Relaxed structures from a DFT study of H at the coincidence interface of Cu(111) with two sheets of 2H-MoS2

They can include metastable forms and reference structures, such as a clean host or a free molecule. Learned potentials proposed many of the starting structures, and made any amorphous part.

A slab (Cu114HMo24S48), relaxed in r2SCAN+rVV10 with the first 31 atoms held:
187
Lattice="-10.0695 4.3602 0 1.2587 -10.9005 0 0 0 34.94" pbc="T T F"
S -2.632 -4.004 15.807
S -2.005 -9.453 15.914
S -7.037 -7.276 15.914
S -3.888 -6.866 15.863
S -0.783 -6.52 15.862
S -8.925 -4.73 15.922
S -5.735 -4.347 15.862
S -7.665 -1.822 15.914
S -4.483 -1.485 15.863
S -1.377 -1.145 15.862
S -9.595 0.7 15.863
S -6.408 1.083 15.93
Cu -3.868 -6.247 18.131
Cu -1.297 -6.195 18.132
Cu -5.197 -4.064 18.132
Cu -2.632 -4.004 18.092
Cu -0.071 -3.953 18.131
Cu -3.956 -1.811 18.131
Cu -1.401 -1.752 18.132
Cu -2.593 -8.385 18.217
Cu -6.429 -6.229 18.224
Cu -8.876 -1.819 18.224
Cu -6.445 -1.847 18.217
Cu -7.65 0.378 18.24
Cu -5.176 0.36 18.24
Cu -2.66 0.397 18.224
Cu -6.398 2.511 18.24
Cu -8.927 2.581 18.217
Cu 1.121 -10.511 18.276
Cu -0.075 -8.361 18.276
Cu -7.684 -4.04 18.276
S -3.677 -8.735 6.51
S -0.53 -8.371 6.51
S -8.711 -6.555 6.509
S -5.564 -6.191 6.51
S -2.418 -5.828 6.511
S -7.452 -3.648 6.509
S -4.306 -3.285 6.511
S -1.159 -2.921 6.511
S -9.341 -1.104 6.51
S -6.194 -0.741 6.509
S -3.047 -0.378 6.51
S -8.082 1.802 6.51
Mo -1.998 -9.461 8.067
Mo -7.033 -7.281 8.067
Mo -3.887 -6.918 8.067
Mo -0.739 -6.555 8.067
Mo -8.921 -4.738 8.066
Mo -5.775 -4.375 8.067
Mo -2.628 -4.011 8.068
Mo -7.662 -1.831 8.067
Mo -4.516 -1.467 8.067
Mo -1.369 -1.104 8.067
Mo -9.55 0.712 8.067
Mo -6.404 1.076 8.066
S -3.677 -8.735 9.625
S -0.53 -8.372 9.625
S -8.711 -6.554 9.625
S -5.565 -6.191 9.625
S -2.418 -5.829 9.626
S -7.453 -3.648 9.625
S -4.307 -3.284 9.625
S -1.158 -2.921 9.626
S -9.34 -1.105 9.625
S -6.195 -0.741 9.625
S -3.047 -0.377 9.625
S -8.081 1.803 9.625
S -3.911 -6.929 12.729
S -0.73 -6.565 12.731
S -5.8 -4.371 12.731
S -2.632 -4.005 12.682
S -4.525 -1.434 12.729
S -1.365 -1.077 12.731
S -9.529 0.71 12.728
S -2.007 -9.441 12.759
S -7.047 -7.285 12.759
S -8.925 -4.731 12.773
S -7.653 -1.828 12.759
S -6.408 1.082 12.766
Mo -3.686 -8.723 14.316
Mo -0.539 -8.362 14.322
Mo -8.715 -6.553 14.322
Mo -5.572 -6.182 14.294
Mo -2.429 -5.817 14.251
Mo -7.452 -3.638 14.322
Mo -4.302 -3.274 14.251
Mo -1.163 -2.923 14.25
Mo -9.345 -1.102 14.294
Mo -6.192 -0.732 14.316
Mo -3.047 -0.369 14.295
Mo -8.088 1.802 14.316
Cu -5.134 -6.909 20.228
Cu -2.609 -6.902 20.197
Cu -3.885 -4.741 20.154
Cu -1.371 -4.722 20.154
Cu -5.155 -2.578 20.199
Cu -2.646 -2.553 20.154
Cu -0.137 -2.534 20.195
Cu -8.938 -0.358 20.228
Cu -3.897 -0.387 20.23
Cu -1.393 -0.37 20.248
Cu -1.364 -9.089 20.277
Cu -7.676 -6.902 20.274
Cu -0.106 -6.899 20.251
Cu -8.928 -4.73 20.319
Cu -6.403 -4.746 20.251
Cu -7.67 -2.562 20.275
Cu -6.416 -0.384 20.251
Cu -7.677 1.822 20.251
Cu -5.136 1.81 20.251
Cu -2.633 -5.457 22.243
Cu -3.89 -3.29 22.242
Cu -1.383 -3.283 22.238
Cu -0.121 -9.836 22.32
Cu -3.88 -7.638 22.273
Cu -1.38 -7.639 22.291
Cu -7.66 -5.46 22.319
Cu -5.136 -5.459 22.271
Cu -0.13 -5.45 22.271
Cu -8.936 -3.272 22.321
Cu -6.408 -3.281 22.294
Cu -7.682 -1.096 22.29
Cu -5.157 -1.115 22.275
Cu -2.639 -1.121 22.274
Cu -0.121 -1.106 22.286
Cu -8.939 1.086 22.273
Cu -6.411 1.078 22.284
Cu -3.895 1.064 22.292
Cu -7.658 3.265 22.29
Cu -2.64 -8.384 24.343
Cu -6.402 -6.194 24.347
Cu -3.893 -6.196 24.331
Cu -1.383 -6.192 24.331
Cu -5.15 -4.015 24.33
Cu -2.636 -4.015 24.314
Cu -0.124 -4.009 24.328
Cu -6.419 -1.828 24.344
Cu -3.901 -1.844 24.326
Cu -1.374 -1.844 24.335
Cu -7.676 0.347 24.331
Cu -5.159 0.339 24.338
Cu -2.641 0.33 24.346
Cu -8.929 2.53 24.332
Cu -6.403 2.527 24.331
Cu 1.146 -10.561 24.358
Cu -0.125 -8.379 24.35
Cu -7.672 -4.01 24.355
Cu -8.939 -1.822 24.351
Cu -1.382 -9.112 26.387
Cu -7.661 -6.934 26.404
Cu -5.158 -6.936 26.398
Cu -2.636 -6.929 26.38
Cu -0.124 -6.925 26.384
Cu -8.932 -4.747 26.392
Cu -6.412 -4.746 26.386
Cu -3.894 -4.746 26.372
Cu -1.379 -4.742 26.372
Cu -7.678 -2.562 26.391
Cu -5.161 -2.568 26.38
Cu -2.641 -2.566 26.372
Cu -0.108 -2.565 26.395
Cu -8.931 -0.369 26.399
Cu -6.423 -0.374 26.4
Cu -3.904 -0.392 26.382
Cu -1.381 -0.389 26.387
Cu -7.671 1.797 26.354
Cu -5.166 1.788 26.4
Cu -0.129 -9.832 28.425
Cu -1.378 -7.651 28.42
Cu -3.876 -7.641 28.42
Cu -7.672 -5.474 28.424
Cu -5.157 -5.474 28.416
Cu -2.639 -5.467 28.414
Cu -0.126 -5.467 28.415
Cu -8.937 -3.297 28.425
Cu -6.414 -3.295 28.422
Cu -3.9 -3.293 28.412
Cu -1.381 -3.292 28.41
Cu -7.679 -1.134 28.425
Cu -5.162 -1.111 28.419
Cu -2.647 -1.116 28.418
Cu -0.144 -1.099 28.423
Cu -3.904 1.063 28.419
Cu -8.928 1.075 28.47
Cu -6.425 1.072 28.472
Cu -7.673 3.241 28.472
H -7.674 1.796 29.424

A slab (Cu114HMo24S48), relaxed in r2SCAN+rVV10 with the first 31 atoms held:
187
Lattice="-10.0695 4.3602 0 1.2587 -10.9005 0 0 0 34.94" pbc="T T F"
S -2.632 -4.004 15.807
S -2.005 -9.453 15.914
S -7.037 -7.276 15.914
S -3.888 -6.866 15.863
S -0.783 -6.52 15.862
S -8.925 -4.73 15.922
S -5.735 -4.347 15.862
S -7.665 -1.822 15.914
S -4.483 -1.485 15.863
S -1.377 -1.145 15.862
S -9.595 0.7 15.863
S -6.408 1.083 15.93
Cu -3.868 -6.247 18.131
Cu -1.297 -6.195 18.132
Cu -5.197 -4.064 18.132
Cu -2.632 -4.004 18.092
Cu -0.071 -3.953 18.131
Cu -3.956 -1.811 18.131
Cu -1.401 -1.752 18.132
Cu -2.593 -8.385 18.217
Cu -6.429 -6.229 18.224
Cu -8.876 -1.819 18.224
Cu -6.445 -1.847 18.217
Cu -7.65 0.378 18.24
Cu -5.176 0.36 18.24
Cu -2.66 0.397 18.224
Cu -6.398 2.511 18.24
Cu -8.927 2.581 18.217
Cu 1.121 -10.511 18.276
Cu -0.075 -8.361 18.276
Cu -7.684 -4.04 18.276
S -3.684 -8.725 6.506
S -0.537 -8.362 6.506
S -8.719 -6.546 6.506
S -5.572 -6.182 6.507
S -2.425 -5.818 6.508
S -7.46 -3.639 6.506
S -4.313 -3.275 6.508
S -1.167 -2.912 6.508
S -9.348 -1.095 6.507
S -6.201 -0.732 6.506
S -3.054 -0.369 6.507
S -8.089 1.812 6.506
Mo -2.006 -9.452 8.063
Mo -7.04 -7.272 8.063
Mo -3.894 -6.909 8.064
Mo -0.747 -6.546 8.064
Mo -8.928 -4.729 8.063
Mo -5.782 -4.365 8.064
Mo -2.635 -4.002 8.065
Mo -7.67 -1.822 8.063
Mo -4.523 -1.458 8.064
Mo -1.376 -1.095 8.064
Mo -9.557 0.722 8.064
Mo -6.411 1.085 8.063
S -3.684 -8.726 9.622
S -0.537 -8.363 9.622
S -8.718 -6.545 9.622
S -5.572 -6.182 9.622
S -2.425 -5.82 9.622
S -7.461 -3.638 9.622
S -4.314 -3.275 9.622
S -1.166 -2.911 9.622
S -9.348 -1.096 9.622
S -6.202 -0.731 9.622
S -3.054 -0.368 9.622
S -8.089 1.812 9.622
S -3.912 -6.928 12.729
S -0.73 -6.565 12.731
S -5.801 -4.371 12.731
S -2.632 -4.004 12.682
S -4.525 -1.435 12.729
S -1.365 -1.077 12.731
S -9.529 0.71 12.729
S -2.007 -9.441 12.759
S -7.047 -7.284 12.76
S -8.925 -4.731 12.772
S -7.653 -1.828 12.759
S -6.408 1.083 12.765
Mo -3.687 -8.723 14.316
Mo -0.538 -8.362 14.322
Mo -8.716 -6.553 14.322
Mo -5.572 -6.181 14.295
Mo -2.43 -5.817 14.251
Mo -7.452 -3.638 14.322
Mo -4.303 -3.274 14.251
Mo -1.163 -2.922 14.251
Mo -9.345 -1.102 14.295
Mo -6.191 -0.731 14.315
Mo -3.047 -0.369 14.295
Mo -8.087 1.802 14.316
Cu -5.133 -6.91 20.228
Cu -2.607 -6.904 20.198
Cu -6.401 -4.748 20.25
Cu -3.882 -4.743 20.153
Cu -1.37 -4.723 20.154
Cu -5.154 -2.579 20.2
Cu -2.645 -2.555 20.152
Cu -0.135 -2.536 20.195
Cu -8.936 -0.36 20.228
Cu -3.897 -0.387 20.229
Cu -1.391 -0.371 20.248
Cu -1.365 -9.09 20.276
Cu -7.674 -6.904 20.274
Cu -0.105 -6.901 20.25
Cu -8.925 -4.731 20.319
Cu -7.67 -2.563 20.276
Cu -6.414 -0.386 20.253
Cu -7.675 1.82 20.251
Cu -5.134 1.808 20.253
Cu -2.631 -5.46 22.245
Cu -3.886 -3.293 22.241
Cu -1.381 -3.286 22.237
Cu -0.119 -9.837 22.316
Cu -3.879 -7.641 22.274
Cu -1.376 -7.641 22.293
Cu -7.657 -5.463 22.317
Cu -5.132 -5.461 22.271
Cu -0.127 -5.453 22.269
Cu -8.934 -3.273 22.325
Cu -6.405 -3.285 22.291
Cu -7.68 -1.098 22.291
Cu -5.153 -1.118 22.277
Cu -2.638 -1.123 22.269
Cu -0.118 -1.109 22.286
Cu -8.936 1.084 22.273
Cu -6.409 1.076 22.285
Cu -3.89 1.06 22.297
Cu -7.655 3.263 22.29
Cu -2.634 -8.386 24.339
Cu -6.395 -6.196 24.343
Cu -3.89 -6.202 24.336
Cu -1.378 -6.196 24.331
Cu -5.147 -4.018 24.33
Cu -2.631 -4.019 24.315
Cu -0.12 -4.014 24.324
Cu -6.416 -1.836 24.339
Cu -3.893 -1.849 24.327
Cu -1.376 -1.844 24.326
Cu -7.673 0.346 24.336
Cu -5.155 0.335 24.338
Cu -8.921 2.525 24.335
Cu -6.401 2.523 24.335
Cu 1.146 -10.563 24.351
Cu -0.121 -8.384 24.354
Cu -7.668 -4.016 24.355
Cu -8.936 -1.821 24.357
Cu -2.629 0.324 24.355
Cu -1.378 -9.117 26.389
Cu -7.664 -6.928 26.381
Cu -5.162 -6.941 26.408
Cu -2.633 -6.933 26.379
Cu -0.119 -6.93 26.386
Cu -8.93 -4.752 26.394
Cu -6.406 -4.751 26.386
Cu -3.89 -4.75 26.373
Cu -1.374 -4.75 26.373
Cu -7.673 -2.568 26.39
Cu -5.155 -2.571 26.381
Cu -2.634 -2.569 26.373
Cu -0.115 -2.567 26.372
Cu -8.932 -0.365 26.41
Cu -6.417 -0.391 26.385
Cu -3.898 -0.396 26.383
Cu -1.357 -0.403 26.411
Cu -7.666 1.792 26.378
Cu -5.151 1.787 26.385
Cu -0.118 -9.839 28.427
Cu -3.893 -7.66 28.421
Cu -1.379 -7.659 28.42
Cu -7.669 -5.455 28.415
Cu -5.151 -5.477 28.419
Cu -2.638 -5.482 28.415
Cu -0.123 -5.474 28.42
Cu -8.935 -3.292 28.427
Cu -6.413 -3.291 28.422
Cu -3.9 -3.3 28.414
Cu -1.397 -3.308 28.402
Cu -7.674 -1.114 28.424
Cu -5.152 -1.122 28.422
Cu -2.637 -1.121 28.419
Cu -6.395 1.052 28.412
Cu -3.891 1.059 28.425
Cu -0.116 -1.118 28.473
Cu -8.931 1.068 28.474
Cu -7.671 3.242 28.474
H -8.934 2.517 29.413

A slab (Cu114HMo24S48), relaxed in r2SCAN+rVV10 with the first 31 atoms held:
187
Lattice="-10.0695 4.3602 0 1.2587 -10.9005 0 0 0 34.94" pbc="T T F"
S -2.632 -4.004 15.807
S -2.005 -9.453 15.914
S -7.037 -7.276 15.914
S -3.888 -6.866 15.863
S -0.783 -6.52 15.862
S -8.925 -4.73 15.922
S -5.735 -4.347 15.862
S -7.665 -1.822 15.914
S -4.483 -1.485 15.863
S -1.377 -1.145 15.862
S -9.595 0.7 15.863
S -6.408 1.083 15.93
Cu -3.868 -6.247 18.131
Cu -1.297 -6.195 18.132
Cu -5.197 -4.064 18.132
Cu -2.632 -4.004 18.092
Cu -0.071 -3.953 18.131
Cu -3.956 -1.811 18.131
Cu -1.401 -1.752 18.132
Cu -2.593 -8.385 18.217
Cu -6.429 -6.229 18.224
Cu -8.876 -1.819 18.224
Cu -6.445 -1.847 18.217
Cu -7.65 0.378 18.24
Cu -5.176 0.36 18.24
Cu -2.66 0.397 18.224
Cu -6.398 2.511 18.24
Cu -8.927 2.581 18.217
Cu 1.121 -10.511 18.276
Cu -0.075 -8.361 18.276
Cu -7.684 -4.04 18.276
H -3.683 -8.725 5.263
S -0.515 -8.359 6.518
S -8.71 -6.549 6.527
S -5.584 -6.166 6.519
S -2.414 -5.8 6.519
S -7.458 -3.639 6.523
S -4.312 -3.268 6.528
S -1.165 -2.913 6.524
S -9.353 -1.1 6.527
S -6.207 -0.753 6.518
S -3.041 -0.387 6.519
S -8.109 1.81 6.518
S -3.683 -8.726 6.625
Mo -1.958 -9.473 8.078
Mo -7.034 -7.275 8.083
Mo -3.898 -6.859 8.079
Mo -0.749 -6.549 8.083
Mo -8.92 -4.73 8.081
Mo -5.783 -4.359 8.082
Mo -2.632 -3.996 8.083
Mo -7.672 -1.828 8.081
Mo -4.522 -1.453 8.084
Mo -1.369 -1.1 8.082
Mo -9.562 0.719 8.082
Mo -6.45 1.054 8.078
S -3.682 -8.727 9.608
S -0.526 -8.365 9.647
S -8.711 -6.548 9.641
S -5.574 -6.173 9.648
S -2.423 -5.81 9.648
S -7.459 -3.639 9.645
S -4.313 -3.269 9.642
S -1.164 -2.912 9.645
S -9.351 -1.1 9.641
S -6.207 -0.739 9.647
S -3.045 -0.374 9.648
S -8.096 1.807 9.647
S -3.911 -6.929 12.727
S -0.731 -6.565 12.729
S -5.8 -4.37 12.73
S -2.632 -4.004 12.681
S -4.525 -1.435 12.727
S -1.365 -1.077 12.73
S -9.53 0.71 12.728
S -2.007 -9.441 12.757
S -7.047 -7.284 12.758
S -8.925 -4.731 12.771
S -7.653 -1.828 12.758
S -6.408 1.083 12.763
Mo -2.429 -5.817 14.249
Mo -4.302 -3.274 14.25
Mo -1.164 -2.923 14.25
Mo -3.687 -8.723 14.314
Mo -0.539 -8.362 14.32
Mo -8.715 -6.553 14.321
Mo -5.572 -6.182 14.293
Mo -7.452 -3.638 14.32
Mo -9.346 -1.102 14.293
Mo -6.191 -0.731 14.314
Mo -3.047 -0.369 14.293
Mo -8.087 1.802 14.314
Cu -5.134 -6.909 20.229
Cu -2.609 -6.903 20.197
Cu -0.106 -6.898 20.249
Cu -6.402 -4.747 20.249
Cu -3.885 -4.742 20.153
Cu -1.371 -4.721 20.153
Cu -5.155 -2.578 20.197
Cu -2.646 -2.553 20.153
Cu -0.137 -2.534 20.197
Cu -8.937 -0.358 20.229
Cu -3.898 -0.387 20.229
Cu -1.392 -0.369 20.249
Cu -1.365 -9.09 20.275
Cu -7.675 -6.904 20.276
Cu -8.927 -4.732 20.317
Cu -7.671 -2.561 20.276
Cu -6.416 -0.384 20.253
Cu -7.677 1.822 20.253
Cu -5.137 1.81 20.253
Cu -2.632 -5.456 22.24
Cu -3.89 -3.29 22.24
Cu -1.385 -3.283 22.239
Cu -0.122 -9.834 22.318
Cu -3.881 -7.639 22.276
Cu -1.379 -7.639 22.289
Cu -7.659 -5.46 22.319
Cu -5.136 -5.458 22.272
Cu -0.131 -5.45 22.271
Cu -8.937 -3.274 22.319
Cu -6.407 -3.283 22.29
Cu -7.682 -1.095 22.292
Cu -5.156 -1.116 22.276
Cu -2.64 -1.12 22.27
Cu -0.121 -1.106 22.289
Cu -8.939 1.087 22.276
Cu -6.412 1.078 22.286
Cu -3.894 1.063 22.292
Cu -7.658 3.265 22.292
Cu -2.636 -8.383 24.338
Cu -6.401 -6.193 24.346
Cu -3.888 -6.195 24.327
Cu -1.383 -6.193 24.33
Cu -5.15 -4.014 24.33
Cu -2.637 -4.016 24.315
Cu -0.125 -4.01 24.327
Cu -8.94 -1.826 24.346
Cu -6.419 -1.834 24.339
Cu -3.899 -1.845 24.326
Cu -1.379 -1.842 24.33
Cu -5.158 0.337 24.338
Cu -2.64 0.331 24.345
Cu -7.676 0.35 24.338
Cu -8.925 2.528 24.339
Cu -6.406 2.525 24.338
Cu 1.144 -10.56 24.354
Cu -0.124 -8.379 24.354
Cu -7.672 -4.011 24.354
Cu -1.381 -9.113 26.391
Cu -7.668 -6.925 26.391
Cu -5.15 -6.927 26.385
Cu -2.637 -6.93 26.381
Cu -0.125 -6.925 26.388
Cu -8.932 -4.746 26.395
Cu -6.413 -4.744 26.388
Cu -3.896 -4.746 26.375
Cu -1.381 -4.744 26.375
Cu -7.678 -2.562 26.392
Cu -5.16 -2.566 26.382
Cu -2.64 -2.568 26.375
Cu -0.12 -2.563 26.381
Cu -8.936 -0.38 26.386
Cu -6.419 -0.385 26.387
Cu -3.901 -0.392 26.385
Cu -1.38 -0.39 26.388
Cu -7.671 1.797 26.387
Cu -5.155 1.789 26.387
Cu -0.125 -9.835 28.428
Cu -3.898 -7.654 28.424
Cu -1.384 -7.654 28.424
Cu -7.674 -5.472 28.428
Cu -5.156 -5.472 28.421
Cu -2.641 -5.473 28.416
Cu -0.127 -5.47 28.421
Cu -8.937 -3.291 28.428
Cu -6.418 -3.291 28.425
Cu -3.901 -3.293 28.416
Cu -1.384 -3.292 28.416
Cu -7.679 -1.11 28.426
Cu -5.161 -1.114 28.424
Cu -2.643 -1.116 28.421
Cu -0.123 -1.113 28.424
Cu -8.936 1.07 28.424
Cu -6.418 1.068 28.426
Cu -3.901 1.064 28.426
Cu -7.673 3.249 28.426

A slab (Cu114HMo24S48), relaxed in r2SCAN+rVV10 with the first 31 atoms held:
187
Lattice="-10.0695 4.3602 0 1.2587 -10.9005 0 0 0 34.94" pbc="T T F"
S -2.632 -4.004 15.807
S -2.005 -9.453 15.914
S -7.037 -7.276 15.914
S -3.888 -6.866 15.863
S -0.783 -6.52 15.862
S -8.925 -4.73 15.922
S -5.735 -4.347 15.862
S -7.665 -1.822 15.914
S -4.483 -1.485 15.863
S -1.377 -1.145 15.862
S -9.595 0.7 15.863
S -6.408 1.083 15.93
Cu -3.868 -6.247 18.131
Cu -1.297 -6.195 18.132
Cu -5.197 -4.064 18.132
Cu -2.632 -4.004 18.092
Cu -0.071 -3.953 18.131
Cu -3.956 -1.811 18.131
Cu -1.401 -1.752 18.132
Cu -2.593 -8.385 18.217
Cu -6.429 -6.229 18.224
Cu -8.876 -1.819 18.224
Cu -6.445 -1.847 18.217
Cu -7.65 0.378 18.24
Cu -5.176 0.36 18.24
Cu -2.66 0.397 18.224
Cu -6.398 2.511 18.24
Cu -8.927 2.581 18.217
Cu 1.121 -10.511 18.276
Cu -0.075 -8.361 18.276
Cu -7.684 -4.04 18.276
H -8.201 2.831 5.991
S -8.051 1.497 6.228
S -3.657 -8.728 6.501
S -0.533 -8.379 6.523
S -8.718 -6.544 6.532
S -5.568 -6.18 6.533
S -2.428 -5.835 6.523
S -7.455 -3.655 6.527
S -4.308 -3.292 6.524
S -1.186 -2.92 6.502
S -9.362 -1.155 6.499
S -6.168 -0.787 6.498
S -3.043 -0.384 6.522
Mo -9.564 0.693 8.019
Mo -6.392 1.059 8.018
Mo -2.002 -9.467 8.074
Mo -7.042 -7.243 8.129
Mo -3.899 -6.922 8.077
Mo -0.748 -6.564 8.079
Mo -8.929 -4.732 8.088
Mo -5.775 -4.368 8.089
Mo -2.63 -4.016 8.076
Mo -7.666 -1.831 8.066
Mo -4.512 -1.475 8.079
Mo -1.363 -1.106 8.077
S -3.697 -8.749 9.618
S -0.543 -8.372 9.644
S -2.426 -5.835 9.636
S -7.458 -3.634 9.641
S -4.301 -3.282 9.645
S -1.143 -2.93 9.618
S -9.345 -1.09 9.619
S -6.201 -0.726 9.618
S -3.045 -0.382 9.636
S -8.084 1.791 9.564
S -8.719 -6.543 9.657
S -5.567 -6.18 9.656
S -3.911 -6.929 12.729
S -0.73 -6.565 12.73
S -5.801 -4.37 12.731
S -2.631 -4.004 12.681
S -4.525 -1.435 12.728
S -1.365 -1.078 12.731
S -9.529 0.711 12.728
S -2.007 -9.441 12.759
S -7.047 -7.286 12.758
S -8.925 -4.731 12.772
S -7.653 -1.828 12.758
S -6.409 1.083 12.765
Mo -3.687 -8.723 14.316
Mo -0.539 -8.362 14.321
Mo -8.715 -6.553 14.321
Mo -5.573 -6.182 14.294
Mo -2.429 -5.817 14.25
Mo -7.452 -3.638 14.322
Mo -4.302 -3.273 14.25
Mo -1.163 -2.923 14.251
Mo -9.345 -1.102 14.294
Mo -6.191 -0.731 14.315
Mo -3.047 -0.369 14.294
Mo -8.087 1.802 14.316
Cu -5.134 -6.909 20.229
Cu -2.609 -6.903 20.197
Cu -0.106 -6.898 20.249
Cu -6.402 -4.747 20.249
Cu -3.885 -4.742 20.153
Cu -1.37 -4.721 20.153
Cu -5.155 -2.578 20.197
Cu -2.646 -2.553 20.153
Cu -0.137 -2.534 20.197
Cu -8.937 -0.358 20.229
Cu -3.898 -0.387 20.229
Cu -1.392 -0.369 20.249
Cu -1.365 -9.09 20.275
Cu -7.675 -6.904 20.276
Cu -8.927 -4.732 20.317
Cu -7.671 -2.561 20.276
Cu -6.416 -0.384 20.253
Cu -7.677 1.822 20.253
Cu -5.137 1.81 20.252
Cu -2.632 -5.456 22.239
Cu -3.89 -3.29 22.239
Cu -1.384 -3.283 22.239
Cu -0.122 -9.834 22.318
Cu -3.881 -7.639 22.276
Cu -1.379 -7.639 22.289
Cu -7.659 -5.46 22.319
Cu -5.136 -5.458 22.272
Cu -0.13 -5.45 22.271
Cu -8.937 -3.274 22.319
Cu -6.407 -3.282 22.29
Cu -7.682 -1.095 22.292
Cu -5.156 -1.116 22.276
Cu -2.64 -1.12 22.27
Cu -0.12 -1.106 22.289
Cu -8.939 1.087 22.276
Cu -6.411 1.078 22.286
Cu -3.894 1.063 22.291
Cu -7.658 3.265 22.292
Cu -2.636 -8.383 24.338
Cu -6.401 -6.193 24.346
Cu -3.888 -6.195 24.327
Cu -1.383 -6.193 24.33
Cu -5.15 -4.014 24.33
Cu -2.637 -4.016 24.315
Cu -0.125 -4.01 24.327
Cu -8.94 -1.826 24.346
Cu -6.419 -1.834 24.339
Cu -3.898 -1.845 24.326
Cu -1.378 -1.842 24.329
Cu -5.158 0.337 24.337
Cu -2.64 0.331 24.345
Cu -7.676 0.35 24.338
Cu -8.925 2.528 24.339
Cu -6.406 2.525 24.338
Cu 1.144 -10.56 24.354
Cu -0.124 -8.379 24.354
Cu -7.672 -4.011 24.354
Cu -1.381 -9.113 26.391
Cu -7.668 -6.925 26.391
Cu -5.15 -6.927 26.385
Cu -2.637 -6.93 26.381
Cu -0.125 -6.925 26.388
Cu -8.932 -4.746 26.395
Cu -6.412 -4.744 26.388
Cu -3.896 -4.746 26.375
Cu -1.381 -4.744 26.375
Cu -7.678 -2.562 26.391
Cu -5.16 -2.566 26.381
Cu -2.64 -2.568 26.375
Cu -0.12 -2.563 26.381
Cu -8.936 -0.38 26.386
Cu -6.419 -0.385 26.387
Cu -3.901 -0.392 26.385
Cu -1.38 -0.39 26.387
Cu -7.671 1.797 26.387
Cu -5.155 1.789 26.387
Cu -0.125 -9.835 28.428
Cu -3.898 -7.654 28.424
Cu -1.384 -7.654 28.424
Cu -7.674 -5.472 28.428
Cu -5.155 -5.472 28.421
Cu -2.641 -5.473 28.416
Cu -0.127 -5.47 28.421
Cu -8.937 -3.291 28.428
Cu -6.418 -3.291 28.425
Cu -3.901 -3.293 28.416
Cu -1.384 -3.292 28.416
Cu -7.679 -1.11 28.426
Cu -5.161 -1.114 28.424
Cu -2.643 -1.116 28.421
Cu -0.123 -1.113 28.424
Cu -8.936 1.07 28.424
Cu -6.418 1.068 28.425
Cu -3.901 1.064 28.426
Cu -7.673 3.249 28.426
